Relaxed structures from a DFT study of the reaction O-W(NtBu)2(NMe2)* + H2O2 → O-W(NtBu)2(OOH)* + HNMe2 (co-reactant's ligand exchange; following O-H* + W(NtBu)2(NMe2)2 → O-W(NtBu)2(NMe2)* + HNMe2; the grafted W is bonded to one O of the surface) on α-cristobalite SiO2(101) with 4.9 single silanols per nm²

They can include metastable forms, forms that only their symmetry keeps from distorting, and reference structures, such as a clean host or a free molecule. Many lattices were held, and may come from another functional. Learned potentials proposed many of the starting structures, and made any amorphous part.

A slab (10 C, 41 H, 3 N, 66 O, 32 Si and 1 W atoms), relaxed in r2SCAN+rVV10 with the first 40 atoms held:
153
Lattice="12.8567 0 0 -2.0524 12.6918 0 0 0 27.5" pbc="T T F"
H 7.08 2.814 6
H 3.353 5.987 6
H -0.375 9.16 6
H 8.755 12.333 6
H 1.73 0.184 6.474
H 10.859 3.357 6.474
H 7.132 6.53 6.474
H 3.405 9.703 6.474
O 5.86 1.102 7.332
O 2.133 4.275 7.332
O 11.262 7.448 7.332
O 7.535 10.621 7.332
Si 6.589 2.542 7.355
Si 2.862 5.715 7.355
Si -0.866 8.888 7.355
Si 8.264 12.061 7.355
Si 2.254 0.295 7.843
O 9.267 0.518 7.773
Si 11.383 3.467 7.843
O 5.539 3.691 7.773
Si 7.656 6.64 7.843
O 1.812 6.864 7.773
Si 3.929 9.813 7.843
O 10.941 10.037 7.773
O 0 2.816 7.898
O 9.129 5.989 7.898
O 5.402 9.162 7.898
O 1.675 12.335 7.898
Si 5.232 0.017 8.345
O 2.383 1.84 8.29
Si 1.505 3.19 8.345
O 11.512 5.013 8.29
Si 10.634 6.363 8.345
O 7.785 8.186 8.29
Si 6.907 9.536 8.345
O 4.058 11.358 8.29
O 7.806 2.577 8.414
O 4.078 5.75 8.414
O 0.351 8.923 8.414
O 9.481 12.096 8.414
Si 9.1 1.72 8.845
Si 5.382 4.893 8.844
O 10.41 2.669 8.869
O 6.68 5.853 8.866
Si 1.649 8.062 8.854
O 2.952 9.02 8.868
Si 10.781 11.236 8.858
O -0.775 12.196 8.868
O 5.228 0.64 9.839
O 1.561 3.818 9.833
O 10.68 7.015 9.819
O 6.915 10.191 9.823
O 8.835 1.159 10.333
O 5.221 4.288 10.332
O 1.455 7.455 10.341
O 10.608 10.646 10.355
O 0.089 2.175 11.243
O 9.254 5.334 11.224
O 5.442 8.559 11.237
Si 4.605 0.419 11.311
Si 0.895 3.574 11.277
Si 10.022 6.759 11.262
Si 6.254 9.96 11.275
O 1.747 11.708 11.333
O -0.122 4.789 11.594
O 8.992 7.953 11.603
O 5.256 11.172 11.646
O 3.612 1.644 11.679
Si 9.396 1.351 11.836
Si 5.732 4.553 11.844
O 10.852 0.673 11.929
Si 1.95 7.666 11.87
Si 11.075 10.868 11.895
O 7.191 3.925 12.124
O 3.424 7.044 12.1
O 9.576 2.911 12.227
O 5.856 6.129 12.152
O 2.061 9.231 12.219
O -0.314 10.254 12.166
Si 12.358 1.11 12.314
Si 4.963 7.463 12.334
O -1.699 12.437 12.25
O 5.785 0.454 12.415
O 2.039 3.587 12.429
Si 8.744 4.288 12.358
O 11.183 6.778 12.392
O 7.432 9.938 12.384
Si 1.244 10.611 12.422
Si -0.36 5.899 12.748
Si 8.75 9.08 12.743
Si 3.413 2.815 12.778
O 4.67 3.825 12.821
O 10.021 10.078 12.844
Si 5.065 12.305 12.797
O 8.383 0.614 12.853
O 0.915 6.89 12.851
O 12.44 1.853 13.76
O 8.981 4.964 13.826
O 5.16 8.06 13.831
O 1.592 11.173 13.885
H 9.9 4.949 14.135
H 6.075 8.187 14.122
H -0.41 4.229 14.23
O -0.713 5.144 14.152
O 8.411 8.353 14.163
O 3.212 2.219 14.29
H 8.749 7.457 14.283
O 4.924 11.67 14.279
H 4.221 11.024 14.421
H 12.498 1.244 14.52
H 3.952 1.75 14.7
H -1.348 8.776 14.659
O 1.724 0.096 14.77
H 1.988 1.044 14.773
O 0.491 0.057 15.534
H 0.047 8.044 15.478
H 3.298 7.698 15.598
C -0.991 8.365 15.607
H 5.082 9.493 15.758
W 1.307 11.204 15.798
H 11.264 7.485 15.858
H 9.909 10.246 15.937
H -1.352 11.846 15.959
N -0.304 10.579 16.307
N 2.534 10.126 16.425
H 3.886 12.615 16.408
N 3.858 0.209 16.666
C 3.14 7.79 16.674
C -1.09 9.421 16.716
C 4.871 9.596 16.822
H 5.46 1.548 16.917
H 2.115 7.496 16.908
C 10.307 9.86 16.88
C 5.244 0.477 17.039
H 3.116 2.135 17.102
C 3.416 9.227 17.129
H 5.085 10.625 17.122
H 1.908 0.838 17.18
H 3.824 7.104 17.181
H 9.686 9.011 17.179
C 2.947 1.088 17.387
H 5.545 8.93 17.369
H 10.222 10.635 17.648
H 0.456 8.496 17.904
C -0.567 8.851 18.032
H 5.433 0.219 18.092
H -1.186 8.01 18.358
H 3.115 1.006 18.471
C 3.175 9.382 18.636
H -0.576 9.616 18.814
H 2.146 9.139 18.901
H 3.377 10.411 18.945
H 3.845 8.717 19.188

A slab (10 C, 41 H, 3 N, 66 O, 32 Si and 1 W atoms), relaxed in r2SCAN+rVV10 with the first 40 atoms held:
153
Lattice="12.8567 0 0 -2.0524 12.6918 0 0 0 27.5" pbc="T T F"
H 7.08 2.814 6
H 3.353 5.987 6
H -0.375 9.16 6
H 8.755 12.333 6
H 1.73 0.184 6.474
H 10.859 3.357 6.474
H 7.132 6.53 6.474
H 3.405 9.703 6.474
O 5.86 1.102 7.332
O 2.133 4.275 7.332
O 11.262 7.448 7.332
O 7.535 10.621 7.332
Si 6.589 2.542 7.355
Si 2.862 5.715 7.355
Si -0.866 8.888 7.355
Si 8.264 12.061 7.355
Si 2.254 0.295 7.843
O 9.267 0.518 7.773
Si 11.383 3.467 7.843
O 5.539 3.691 7.773
Si 7.656 6.64 7.843
O 1.812 6.864 7.773
Si 3.929 9.813 7.843
O 10.941 10.037 7.773
O 0 2.816 7.898
O 9.129 5.989 7.898
O 5.402 9.162 7.898
O 1.675 12.335 7.898
Si 5.232 0.017 8.345
O 2.383 1.84 8.29
Si 1.505 3.19 8.345
O 11.512 5.013 8.29
Si 10.634 6.363 8.345
O 7.785 8.186 8.29
Si 6.907 9.536 8.345
O 4.058 11.358 8.29
O 7.806 2.577 8.414
O 4.078 5.75 8.414
O 0.351 8.923 8.414
O 9.481 12.096 8.414
Si 9.103 1.722 8.847
Si 5.381 4.893 8.845
O 10.41 2.671 8.866
O 6.679 5.854 8.862
Si 1.649 8.061 8.851
O 2.95 9.02 8.866
Si 10.78 11.238 8.859
O -0.772 12.191 8.867
O 5.199 0.625 9.843
O 1.566 3.825 9.824
O 10.692 7.021 9.814
O 6.912 10.191 9.822
O 8.869 1.165 10.343
O 5.224 4.292 10.333
O 1.449 7.443 10.331
O 10.591 10.682 10.37
O 0.151 2.14 11.239
O 9.24 5.338 11.193
Si 10.023 6.753 11.247
Si 4.599 0.456 11.334
Si 0.919 3.566 11.274
O 5.409 8.594 11.25
Si 6.245 9.979 11.275
O 1.745 11.74 11.435
O -0.138 4.757 11.573
O 8.996 7.954 11.574
O 5.276 11.212 11.645
O 3.616 1.688 11.687
Si 9.427 1.375 11.847
Si 5.723 4.579 11.846
Si 1.942 7.651 11.859
Si 11.063 10.863 11.912
O 10.892 0.722 11.967
O 7.183 3.945 12.127
O 5.87 6.163 12.121
O 3.417 7.037 12.09
O -0.328 10.229 12.148
O 9.578 2.938 12.234
O 2.051 9.221 12.198
Si 12.409 1.122 12.35
Si 8.734 4.309 12.344
Si 4.951 7.474 12.332
O -1.691 12.415 12.346
O 5.816 0.507 12.394
O 2.055 3.627 12.418
O 11.176 6.751 12.384
O 7.429 9.934 12.379
Si 1.222 10.586 12.443
Si -0.364 5.867 12.728
Si 8.738 9.06 12.726
Si 3.425 2.844 12.822
O 4.655 3.893 12.83
O 0.903 6.871 12.833
Si 5.079 12.35 12.79
O 8.421 0.627 12.862
O 10.009 10.058 12.855
O 12.516 1.889 13.779
O 8.981 5.018 13.801
O 5.128 8.049 13.843
O 1.513 11.037 13.965
H 9.901 4.983 14.108
O -0.705 5.106 14.133
H 6.038 8.212 14.128
O 8.397 8.296 14.129
H -0.42 4.181 14.184
H 8.656 7.365 14.18
O 3.35 2.262 14.32
O 4.9 11.715 14.272
H 4.086 11.219 14.419
H 0.024 1.383 14.535
H 2.758 1.489 14.496
H 11.284 8.464 14.551
O 2.025 0.107 14.947
H -0.238 7.729 15.46
H 3.055 7.864 15.536
C -1.269 8.087 15.53
H 4.805 9.631 15.749
H 9.678 10.069 15.746
O 0.847 0.443 15.756
H 10.948 7.241 15.799
W 0.958 11.121 15.807
H -1.592 12.236 15.841
N -0.579 10.313 16.126
H 4.457 1.058 16.188
C 2.953 7.87 16.623
C -1.377 9.194 16.581
N 2.242 10.169 16.563
C 10.035 9.688 16.705
C 4.627 9.72 16.821
H 1.951 7.52 16.885
H 3.687 7.171 17.036
H 9.373 8.873 17.007
H 2.299 0.575 17.077
H 4.804 10.757 17.117
C 4.341 0.722 17.221
C 3.202 9.282 17.171
H 5.351 9.082 17.336
N 1.02 12.658 17.36
H 5.169 0.068 17.496
H 9.969 10.483 17.456
H 4.327 1.602 17.872
H 0.17 8.381 17.857
C -0.874 8.688 17.933
H 11.389 7.829 18.26
C 3.03 9.296 18.695
H -0.953 9.468 18.697
H -0.214 11.789 18.818
C 0.776 12.239 18.753
H 2.001 9.067 18.98
H 1.521 11.5 19.042
H 3.691 8.552 19.149
H 3.303 10.275 19.103
H 2.888 0.412 19.421

A slab (10 C, 41 H, 3 N, 66 O, 32 Si and 1 W atoms), relaxed in r2SCAN+rVV10 with the first 40 atoms held:
153
Lattice="12.8567 0 0 -2.0524 12.6918 0 0 0 27.5" pbc="T T F"
H 7.08 2.814 6
H 3.353 5.987 6
H -0.375 9.16 6
H 8.755 12.333 6
H 1.73 0.184 6.474
H 10.859 3.357 6.474
H 7.132 6.53 6.474
H 3.405 9.703 6.474
O 5.86 1.102 7.332
O 2.133 4.275 7.332
O 11.262 7.448 7.332
O 7.535 10.621 7.332
Si 6.589 2.542 7.355
Si 2.862 5.715 7.355
Si -0.866 8.888 7.355
Si 8.264 12.061 7.355
Si 2.254 0.295 7.843
O 9.267 0.518 7.773
Si 11.383 3.467 7.843
O 5.539 3.691 7.773
Si 7.656 6.64 7.843
O 1.812 6.864 7.773
Si 3.929 9.813 7.843
O 10.941 10.037 7.773
O 0 2.816 7.898
O 9.129 5.989 7.898
O 5.402 9.162 7.898
O 1.675 12.335 7.898
Si 5.232 0.017 8.345
O 2.383 1.84 8.29
Si 1.505 3.19 8.345
O 11.512 5.013 8.29
Si 10.634 6.363 8.345
O 7.785 8.186 8.29
Si 6.907 9.536 8.345
O 4.058 11.358 8.29
O 7.806 2.577 8.414
O 4.078 5.75 8.414
O 0.351 8.923 8.414
O 9.481 12.096 8.414
Si 10.775 11.239 8.841
Si 9.108 1.717 8.853
O 10.406 2.679 8.865
Si 5.378 4.891 8.855
O 6.682 5.846 8.866
Si 1.654 8.068 8.851
O 2.956 9.022 8.866
O -0.774 12.188 8.869
O 5.25 0.647 9.835
O 1.503 3.841 9.823
O 10.641 6.999 9.828
O 6.961 10.183 9.818
O 8.949 1.114 10.344
O 10.527 10.638 10.32
O 5.18 4.317 10.353
O 1.481 7.501 10.354
O 0.147 2.111 11.248
O 5.597 8.453 11.227
O 1.809 11.638 11.247
Si 4.64 0.368 11.307
Si 0.895 3.548 11.286
O 9.263 5.303 11.29
Si 10.01 6.735 11.286
Si 6.327 9.899 11.267
O 5.272 11.065 11.617
O 3.621 1.558 11.703
O -0.155 4.711 11.702
O 8.984 7.92 11.667
Si -1.742 10.812 11.81
Si 9.453 1.304 11.874
Si 5.704 4.484 11.879
Si 2.007 7.686 11.876
O -0.284 10.136 11.922
O 10.931 0.69 12.111
O 7.175 3.847 12.055
O 3.488 7.086 12.077
O 9.572 2.869 12.246
O -1.598 12.362 12.218
O 5.847 6.042 12.288
O 2.095 9.237 12.317
Si 1.216 10.594 12.337
O 5.824 0.357 12.406
Si 12.481 1.052 12.366
O 2.086 3.589 12.37
Si 8.708 4.225 12.375
O 11.22 6.789 12.366
Si 5.035 7.433 12.359
O 7.502 9.948 12.381
O 8.41 0.519 12.822
Si 3.385 2.723 12.81
Si -0.328 5.929 12.75
O 0.993 6.844 12.814
Si 8.796 9.079 12.789
O 10.141 10.002 12.834
Si 5.098 12.194 12.772
O 4.673 3.707 12.852
O -0.136 1.68 13.849
O 5.215 8.141 13.82
O 1.231 11.297 13.774
O 8.842 4.834 13.876
H -1.404 8.964 13.972
H 0.791 1.726 14.133
H 9.731 4.83 14.249
H 6.097 8.091 14.216
H 4.819 10.527 14.222
O 4.947 11.484 14.221
O 2.97 2.138 14.257
O -0.711 5.373 14.252
O 8.496 8.482 14.259
H -0.144 4.696 14.636
O -0.867 8.577 14.688
H 3.541 1.519 14.798
H 9.258 8.119 14.751
H 6.743 1.296 15.006
H 5.597 2.649 15.085
H 2.908 8.004 15.107
H 11.344 6.867 15.151
O 11.001 7.756 15.376
C 6.209 1.967 15.68
W 1.399 11.581 15.665
N 4.335 0.422 15.949
H 1.334 7.731 15.877
C 2.406 7.831 16.062
H 6.949 2.564 16.22
H 4.679 9.389 16.28
H 0.13 0.537 16.363
H 1.751 1.263 16.441
N 2.12 10.189 16.434
H 2.788 6.897 16.486
N -0.34 11.848 16.483
H 10.705 10.78 16.578
C 5.356 1.167 16.669
C 1.128 0.45 16.811
H -0.703 9.793 16.787
H 4.697 12.213 16.783
C 2.677 8.998 17.02
C -1.146 10.757 17.019
H 3.982 2.807 17.054
C 4.184 9.169 17.229
C 6.245 0.212 17.462
C 4.628 2.128 17.618
H 4.612 8.247 17.633
H 1.022 0.555 17.901
H 4.39 9.985 17.924
H 7 0.772 18.022
H -1.25 10.862 18.108
H 5.352 2.726 18.179
H 0.915 8.603 18.227
H 3.592 12.323 18.169
H 4.012 1.568 18.327
C 1.988 8.753 18.367
H 2.404 7.862 18.846
H 2.135 9.608 19.032

A slab (10 C, 41 H, 3 N, 66 O, 32 Si and 1 W atoms), relaxed in r2SCAN+rVV10 with the first 40 atoms held:
153
Lattice="12.8567 0 0 -2.0524 12.6918 0 0 0 27.5" pbc="T T F"
H 7.08 2.814 6
H 3.353 5.987 6
H -0.375 9.16 6
H 8.755 12.333 6
H 1.73 0.184 6.474
H 10.859 3.357 6.474
H 7.132 6.53 6.474
H 3.405 9.703 6.474
O 5.86 1.102 7.332
O 2.133 4.275 7.332
O 11.262 7.448 7.332
O 7.535 10.621 7.332
Si 6.589 2.542 7.355
Si 2.862 5.715 7.355
Si -0.866 8.888 7.355
Si 8.264 12.061 7.355
Si 2.254 0.295 7.843
O 9.267 0.518 7.773
Si 11.383 3.467 7.843
O 5.539 3.691 7.773
Si 7.656 6.64 7.843
O 1.812 6.864 7.773
Si 3.929 9.813 7.843
O 10.941 10.037 7.773
O 0 2.816 7.898
O 9.129 5.989 7.898
O 5.402 9.162 7.898
O 1.675 12.335 7.898
Si 5.232 0.017 8.345
O 2.383 1.84 8.29
Si 1.505 3.19 8.345
O 11.512 5.013 8.29
Si 10.634 6.363 8.345
O 7.785 8.186 8.29
Si 6.907 9.536 8.345
O 4.058 11.358 8.29
O 7.806 2.577 8.414
O 4.078 5.75 8.414
O 0.351 8.923 8.414
O 9.481 12.096 8.414
Si 1.65 8.066 8.849
Si 10.778 11.239 8.84
Si 9.106 1.717 8.853
O 10.406 2.676 8.866
Si 5.38 4.893 8.855
O 6.683 5.848 8.866
O 2.955 9.02 8.866
O -0.773 12.191 8.867
O 5.257 0.644 9.834
O 1.497 3.829 9.832
O 10.642 7.007 9.823
O 6.966 10.17 9.827
O 8.925 1.111 10.339
O 1.45 7.49 10.344
O 10.556 10.632 10.317
O 5.201 4.331 10.36
O 5.552 8.456 11.216
O 1.802 11.635 11.239
Si 4.631 0.366 11.296
O 0.156 2.116 11.286
Si 0.908 3.548 11.31
O 9.352 5.284 11.321
Si 10.058 6.737 11.298
Si 6.323 9.879 11.271
O 5.287 11.057 11.635
O 3.621 1.559 11.686
O -0.134 4.712 11.738
O 8.992 7.89 11.685
Si -1.732 10.816 11.815
Si 9.459 1.275 11.861
Si 5.732 4.499 11.883
Si 2.001 7.665 11.855
O 10.931 0.638 12.043
O 3.472 7.028 12.005
O -0.279 10.117 11.952
O 7.214 3.888 12.054
O -1.568 12.368 12.206
O 9.582 2.833 12.258
O 5.841 6.053 12.321
O 11.287 6.849 12.349
Si 4.999 7.426 12.345
O 2.126 9.222 12.28
Si 1.234 10.571 12.323
O 5.814 0.361 12.401
Si 12.466 1.031 12.365
O 2.113 3.58 12.382
Si 8.757 4.213 12.391
O 7.475 9.882 12.408
O 8.421 0.488 12.823
Si 3.417 2.72 12.805
O 4.717 3.689 12.845
Si -0.31 5.914 12.801
O 0.992 6.875 12.837
Si 8.822 9.075 12.776
O 10.1 10.052 12.806
Si 5.085 12.196 12.765
O 5.221 8.083 13.819
H -0.897 8.509 13.769
O 1.29 11.259 13.768
O 12.581 1.612 13.872
O 8.898 4.81 13.897
H 4.976 9.009 13.956
H 0.602 1.874 14.182
O 4.873 11.412 14.178
O 3.065 2.117 14.26
H 9.793 4.788 14.261
O -0.651 5.324 14.27
O 8.737 8.473 14.295
H 7.953 7.945 14.494
H 3.664 1.489 14.738
O -0.814 8.764 14.706
H 4.229 11.796 14.794
H -0.914 6.04 14.881
H 5.761 2.553 15.029
H 7.009 1.292 15.087
H 2.939 7.885 15.117
H 10.341 8.009 15.135
O 11.256 7.744 15.377
C 6.367 1.934 15.696
W 1.488 11.526 15.65
N 4.536 0.314 15.884
H 1.377 7.638 15.914
C 2.451 7.741 16.083
H 4.719 9.361 16.244
H 0.259 0.545 16.308
H 1.88 1.269 16.308
H 7.02 2.597 16.27
N 2.156 10.106 16.413
H 2.835 6.817 16.525
N -0.218 11.858 16.501
C 5.49 1.111 16.646
H 10.818 10.819 16.646
C 1.263 0.486 16.745
H 4.039 2.708 16.922
H -0.602 9.828 16.919
H 4.911 12.224 16.907
C 2.733 8.929 17.01
C -1.037 10.808 17.095
C 4.24 9.123 17.196
C 6.362 0.211 17.519
C 4.671 2.059 17.534
H 4.689 8.206 17.588
H 1.177 0.667 17.826
H 4.44 9.937 17.896
H 7.045 0.815 18.124
H 5.339 2.688 18.13
H 4.032 1.486 18.21
H 0.987 8.544 18.244
H -1.141 10.975 18.177
H 3.687 12.301 18.186
C 2.06 8.708 18.37
H 2.489 7.83 18.86
H 2.208 9.577 19.015

A slab (10 C, 41 H, 3 N, 66 O, 32 Si and 1 W atoms), relaxed in r2SCAN+rVV10 with the first 40 atoms held:
153
Lattice="12.8567 0 0 -2.0524 12.6918 0 0 0 27.5" pbc="T T F"
H 7.08 2.814 6
H 3.353 5.987 6
H -0.375 9.16 6
H 8.755 12.333 6
H 1.73 0.184 6.474
H 10.859 3.357 6.474
H 7.132 6.53 6.474
H 3.405 9.703 6.474
O 5.86 1.102 7.332
O 2.133 4.275 7.332
O 11.262 7.448 7.332
O 7.535 10.621 7.332
Si 6.589 2.542 7.355
Si 2.862 5.715 7.355
Si -0.866 8.888 7.355
Si 8.264 12.061 7.355
Si 2.254 0.295 7.843
O 9.267 0.518 7.773
Si 11.383 3.467 7.843
O 5.539 3.691 7.773
Si 7.656 6.64 7.843
O 1.812 6.864 7.773
Si 3.929 9.813 7.843
O 10.941 10.037 7.773
O 0 2.816 7.898
O 9.129 5.989 7.898
O 5.402 9.162 7.898
O 1.675 12.335 7.898
Si 5.232 0.017 8.345
O 2.383 1.84 8.29
Si 1.505 3.19 8.345
O 11.512 5.013 8.29
Si 10.634 6.363 8.345
O 7.785 8.186 8.29
Si 6.907 9.536 8.345
O 4.058 11.358 8.29
O 7.806 2.577 8.414
O 4.078 5.75 8.414
O 0.351 8.923 8.414
O 9.481 12.096 8.414
Si 10.777 11.241 8.842
Si 9.107 1.719 8.855
O 10.408 2.676 8.865
Si 5.377 4.893 8.857
O 6.682 5.847 8.866
Si 1.646 8.064 8.853
O 2.954 9.015 8.868
O -0.771 12.189 8.867
O 5.254 0.656 9.83
O 1.558 3.838 9.816
O 10.659 6.989 9.832
O 6.949 10.14 9.842
O 10.52 10.671 10.324
O 8.94 1.138 10.356
O 5.182 4.335 10.362
O 1.414 7.496 10.351
O 0.119 2.139 11.2
O 1.85 11.624 11.243
Si 4.635 0.376 11.295
Si 0.897 3.559 11.252
O 9.222 5.307 11.25
Si 10.005 6.723 11.28
O 5.471 8.486 11.264
Si 6.303 9.877 11.293
O -0.124 4.765 11.584
O 8.991 7.928 11.634
O 5.308 11.098 11.639
O 3.596 1.55 11.682
Si -1.757 10.855 11.82
Si 9.44 1.336 11.887
Si 5.667 4.514 11.899
Si 1.921 7.658 11.878
O -0.291 10.192 11.881
O 3.388 7.013 12.038
O 10.921 0.736 12.119
O 7.142 3.896 12.107
O -1.599 12.412 12.229
Si 12.475 1.097 12.346
O 9.532 2.899 12.277
O 5.763 6.069 12.334
O 2.045 9.206 12.333
Si 1.209 10.596 12.321
O 5.819 0.402 12.398
O 2.049 3.566 12.381
Si 8.684 4.27 12.383
O 11.168 6.721 12.405
Si 4.913 7.44 12.378
O 7.453 9.853 12.434
O 8.411 0.534 12.844
Si 3.361 2.71 12.797
O 4.641 3.7 12.847
Si -0.377 5.847 12.761
Si 8.831 9.075 12.77
O 10.073 10.101 12.809
Si 5.084 12.23 12.771
O 0.873 6.89 12.863
O -0.135 1.79 13.806
O 1.262 11.292 13.763
O 8.846 4.939 13.857
O 5.095 8.078 13.86
H 4.929 9.022 13.988
H 0.785 1.775 14.118
H 0.119 8.414 14.131
O 2.978 2.098 14.243
H -0.401 4.154 14.218
H 9.749 5.025 14.192
O -0.687 5.075 14.156
O 4.86 11.441 14.178
O 8.826 8.42 14.262
H 8.236 7.674 14.415
H 3.575 1.477 14.745
O -0.432 9.016 14.66
H 4.206 11.81 14.789
H 10.703 8.25 14.909
H 5.676 2.583 15.006
H 6.92 1.32 15.079
H 2.854 7.89 15.237
O -1.293 8.049 15.325
C 6.278 1.969 15.681
W 1.429 11.542 15.655
N 4.441 0.356 15.875
H 1.344 7.627 16.143
C 2.423 7.776 16.235
H 6.93 2.635 16.252
H 4.699 9.384 16.27
H 0.212 0.577 16.368
H 1.839 1.292 16.372
N 2.146 10.163 16.446
N -0.271 11.879 16.521
C 5.395 1.155 16.635
H 2.863 6.887 16.695
H 10.762 10.847 16.692
C 1.22 0.503 16.796
H 3.95 2.761 16.892
H -0.661 9.843 16.915
H 4.816 12.271 16.915
C 2.723 9.011 17.092
C -1.083 10.824 17.117
C 4.234 9.204 17.241
C 6.265 0.263 17.519
C 4.578 2.115 17.512
H 4.684 8.307 17.675
H 1.138 0.665 17.881
H 4.452 10.053 17.892
H 6.945 0.873 18.12
H 5.247 2.746 18.103
H 3.935 1.551 18.193
H -1.163 10.976 18.203
H 3.588 12.358 18.189
H 0.998 8.709 18.377
C 2.075 8.863 18.473
H 2.503 8.003 18.996
H 2.248 9.759 19.074

A slab (10 C, 41 H, 3 N, 66 O, 32 Si and 1 W atoms), relaxed in r2SCAN+rVV10 with the first 40 atoms held:
153
Lattice="12.8567 0 0 -2.0524 12.6918 0 0 0 27.5" pbc="T T F"
H 7.08 2.814 6
H 3.353 5.987 6
H -0.375 9.16 6
H 8.755 12.333 6
H 1.73 0.184 6.474
H 10.859 3.357 6.474
H 7.132 6.53 6.474
H 3.405 9.703 6.474
O 5.86 1.102 7.332
O 2.133 4.275 7.332
O 11.262 7.448 7.332
O 7.535 10.621 7.332
Si 6.589 2.542 7.355
Si 2.862 5.715 7.355
Si -0.866 8.888 7.355
Si 8.264 12.061 7.355
Si 2.254 0.294 7.843
O 9.266 0.518 7.774
Si 11.383 3.467 7.843
O 5.539 3.691 7.774
Si 7.656 6.64 7.843
O 1.812 6.864 7.774
Si 3.929 9.813 7.843
O 10.942 10.037 7.774
O 0 2.816 7.898
O 9.129 5.989 7.898
O 5.402 9.162 7.898
O 1.675 12.335 7.898
Si 5.232 0.017 8.345
O 2.383 1.84 8.29
Si 1.505 3.19 8.345
O 11.512 5.013 8.29
Si 10.634 6.363 8.345
O 7.785 8.186 8.29
Si 6.907 9.536 8.345
O 4.058 11.358 8.29
O 7.806 2.577 8.414
O 4.078 5.75 8.414
O 0.351 8.923 8.414
O 9.48 12.096 8.414
Si 9.102 1.718 8.849
O 10.41 2.669 8.868
Si 5.382 4.892 8.852
O 6.682 5.851 8.867
Si 1.651 8.066 8.852
O 2.955 9.02 8.867
Si 10.775 11.238 8.851
O -0.774 12.19 8.868
O 5.27 0.668 9.826
O 10.679 7.02 9.813
O 6.948 10.177 9.824
O 1.5 3.779 9.854
O 8.861 1.141 10.334
O 1.474 7.479 10.348
O 10.536 10.662 10.341
O 5.214 4.314 10.353
O 9.325 5.26 11.201
O 5.545 8.46 11.217
O 1.781 11.654 11.155
Si 4.638 0.367 11.28
Si 0.921 3.554 11.345
Si 10.037 6.712 11.253
Si 6.309 9.889 11.271
O 0.157 2.133 11.437
O 8.964 7.864 11.611
O 5.27 11.064 11.638
O 3.63 1.56 11.697
O -0.086 4.765 11.712
Si 9.425 1.291 11.843
O 10.883 0.612 11.934
Si 5.752 4.505 11.87
Si 1.984 7.692 11.871
Si 11.072 10.81 11.86
O -0.302 10.173 11.96
O 7.231 3.9 12.079
O 3.454 7.068 12.099
O 2.104 9.26 12.242
O 9.595 2.845 12.259
Si 8.784 4.236 12.344
O 5.845 6.065 12.274
Si 1.221 10.613 12.263
O -1.669 12.35 12.329
O 5.796 0.328 12.405
Si 12.367 1.023 12.433
O 2.139 3.6 12.413
O 11.201 6.773 12.367
Si 5.001 7.437 12.354
O 7.48 9.895 12.387
Si 8.779 9.005 12.748
O 8.389 0.536 12.827
Si 3.45 2.733 12.796
O 4.743 3.701 12.842
Si -0.335 5.946 12.799
O 10.076 9.97 12.829
Si 5.09 12.201 12.783
O 0.947 6.934 12.853
O 1.365 11.351 13.682
O 8.999 4.943 13.802
O 5.177 8.133 13.82
O 12.267 1.533 13.958
H 6.087 8.216 14.139
H 9.899 4.894 14.159
O 8.447 8.293 14.178
O 3.142 2.148 14.28
O -0.71 5.362 14.262
H 8.726 7.373 14.268
H 4.589 10.649 14.311
O 4.975 11.531 14.256
H -0.045 2.226 14.362
H 3.656 1.454 14.794
H 0.026 5.041 14.823
H 1.933 2.683 15.146
H 2.929 7.829 15.055
H 6.688 1.235 15.197
H 5.573 2.617 15.276
O 1.114 3.028 15.618
O 1.421 4.45 15.629
H -0.668 9.568 15.647
H 10.735 10.571 15.565
W 1.426 11.498 15.578
H 1.349 7.576 15.823
C 6.147 1.901 15.87
N 4.255 0.358 16.024
C 2.42 7.697 16.012
C -1.21 10.379 16.143
H 0.071 0.278 16.213
N -0.397 11.589 16.208
H 4.726 9.17 16.255
N 2.194 10.084 16.275
H 6.88 2.462 16.457
H 2.809 6.782 16.472
H 1.49 4.614 16.581
C 0.944 0.008 16.819
C 5.241 1.092 16.805
H 1.595 0.876 16.902
C 2.682 8.899 16.928
H 4.584 12.146 16.961
H 3.84 2.718 17.137
H -1.497 10.044 17.149
C 4.184 9.032 17.193
C 6.087 0.123 17.627
C 4.464 2.04 17.727
H 4.566 8.128 17.677
H 4.385 9.887 17.842
H -1.459 12.421 17.823
H 0.854 8.639 18.068
H 6.804 0.672 18.243
H 5.158 2.64 18.323
C 1.928 8.729 18.252
H 3.398 12.21 18.281
H 3.819 1.473 18.404
H 2.272 7.831 18.773
H 2.096 9.593 18.9
